Calculated properties

v2-sregTM gives BiNa2S2ScSe2 in P2/m ((001) plane strained biaxially by +0.5%) an onset of strong absorption (10 per μm) of 2.475 eV, a reflectance at 589 nm of 30.00 %, a refractive index at 589 nm of 3.422, an extinction coefficient at 589 nm of 0.012, a refractive index at 193 nm of 1.050 and an extinction coefficient at 193 nm of 1.459.

PET-OMat-S (machine-learned potential) predicts that K2MgP2Rb2 in R-3m has a bulk modulus of 14 GPa.

HSE12s predicts that Cr4InTe8 in F-43m (↑↑ spin arrangement) has a calculated band gap of 0.00 eV.

DFT (PBEsol) gives AgNiSr2 in P6_3/mmc (in the Sr2NiCu lattice) a bulk modulus of 40 GPa.

hybrid DFT (HSE06) predicts that CuF6K in R-3 (remark: doubtful: two programs disagree under PBEsol) has a calculated smallest direct gap of 2.845 eV and a Poisson's ratio (Hill average) of 0.317.

DFT (r2SCAN) gives AsLa2N in P4/mmm a lattice constant a of 4.112 Å, a lattice constant c of 5.838 Å, a density of 6.169 g/cm³ and a mean distance to the nearest neighbour of 2.908 Å.

In the lab, Fe0.5Ni0.5 (alloy, Fm-3m) shows an ordered moment of 2.6 μB (for Fe, neutron diffraction and magnetometry). hybrid DFT (HSE06) gives L10 FeNi in P4/mmm a density of states within about 0.2 eV of the Fermi level of 0.370 states/eV per atom, a spin polarisation near the Fermi level of -48.32 % and a largest spin moment on one atom of 3.037 μB.

Experimentally, GeS2 (amorphous) has a bulk modulus of 13.5 GPa. MACE-MPA-0+D3(BJ) (machine-learned potential) gives GeS2 (germanium(IV) sulfide) in P4_2/nmc a bulk modulus of 18 GPa.

vdW-DF3-opt2 gives C6H3Cl3 in C2/c a calculated smallest direct gap of 3.721 eV.

DFT (PBEsol) gives V3Rh3Co2 in Immm (at 4 GPa) a longest distance from Co to its first shell of neighbours of 2.566 Å and a change in volume of -1.491 %.

hybrid DFT (HSE06) gives Al4SSeSi2 in P1 a volume of 22.6 Å³ per atom.

mTASK gives C6H4ClNO in P2_1 a calculated band gap of 1.43 eV.

DFT (r2SCAN) gives CdHg3S2Se2 in R-3m a volume of 22.3 Å³ per atom.

rVV10 gives tetragonal CHN in I4mm a calculated smallest direct gap of 6.444 eV.

Experiment gives unstrained CuAlS2 (I-42d) a band gap of 3.45 eV. mTASK gives chalcopyrite copper aluminum sulfide ((110) plane strained biaxially by +2%) a calculated smallest direct gap of 3.015 eV.

r²SCANh predicts that CaSeO3 (calcium selenite) in P2_1/c (+1.5% biaxial (010) strain at constant perpendicular cell length) has a calculated band gap of 5.54 eV.

r²SCAN+D4 gives corundum-type indium sesquioxide (+4.5% [1-100]/[11-20] shear strain) (remark: doubtful) a hole mass (harmonic mean over directions) of 1.467 m_e.

Stillinger-Weber (force field) predicts that HgZn3Se3Te in Imm2 has a volume of 25.5 Å³ per atom.

hybrid DFT (HSE06) predicts that HfPtS3Te in P3m1 (remark: doubtful: it includes the strain energy of another functional's geometry) has a formation energy of -1.05 eV per atom.

PET-OMat-S (machine-learned potential) predicts that O7PbTi3 in P2_1/m (under uniaxial strain of +3% in the [010] direction, other dimensions fixed) has an energy relative to the unstrained cell of 9.132 meV/atom and a uniaxial stress, positive in tension of 7.409 GPa.

DFT (PBEsol) gives R-phase NiTi in P-3 ((0001) plane strained biaxially by -2%) a density of states within about 0.4 eV of the Fermi level of 1.125 states/eV per atom, an energy relative to the unstrained cell of 5.906 meV/atom and a mean in-plane stress, positive in tension of -3.780 GPa.

PBEsol+DMFT predicts that AlCrO2Zr6 in Amm2 (under 4 GPa) has a largest lasting moment of a d shell in the paramagnet of 0.606 μB, a largest instantaneous moment of a d shell of 2.198 μB and a mass enhancement of the quasiparticles of 1.143.

DFT (PBEsol) gives As5BGa3In in R3m (under 4 GPa) a volume of 20.8 Å³ per atom.

Experiment gives ZrSiO4 (phase not stated) a refractive index of 1.94 (average index). HSE06+BSE gives reidite (zirconium orthosilicate) a binding energy of the lowest direct exciton of 0.786 eV, an energy of the lowest bright exciton of 5.358 eV, an onset of strong absorption (10 per μm) of 5.226 eV, a reflectance at 589 nm of 12.79 % and a refractive index at 589 nm of 2.114.

hybrid DFT (HSE06) gives IrNiCu3Al5 in P4mm a density of states within about 0.2 eV of the Fermi level of 0.237 states/eV per atom.

hybrid DFT (HSE06) predicts that BeCd3S4 in I-42m (-1% strain applied along the [110] axis) has a lattice constant a of 5.607 Å, a lattice constant c of 11.21 Å, a density of 4.472 g/cm³, a mean distance to the nearest neighbour of 2.283 Å, a shortest distance from S to its first shell of neighbours of 2.127 Å and a longest distance from S to its first shell of neighbours of 2.133 Å.

optB88-vdW gives Al2GaGeLa2 in P-6m2 (remark: doubtful: it includes the strain energy of another functional's geometry) a formation energy of -0.68 eV per atom.

DFT (r2SCAN) predicts that C31H16Br2N9 in P-1 (remark: doubtful: the gap is so narrow that the bands may be crossed or inverted) has a calculated band gap of 0.02 eV.

hybrid DFT (HSE06) predicts that Al2Au3GaZn3Zr3 in P-1 has a calculated band gap of 0.00 eV.

DFT (r2SCAN) predicts that NiPt2Si3Ti3 in P3m1 has a volume of 16.0 Å³ per atom.

DFT (PBEsol) gives Co3CuInSb in P3m1 a density of states within about 0.2 eV of the Fermi level of 0.769 states/eV per atom, a spin polarisation near the Fermi level of 13.82 % and a largest spin moment on one atom of 0.454 μB.

PET-OMat-S (machine-learned potential) predicts that BeFe2Si in P4/mmm has a formation energy of -0.33 eV per atom.